- VC (Fm$\bar{3}$m), lattice parameters set to TaC values: GGA-PBE (remark: without LO-TO splitting) top optical phonon 289 cm-1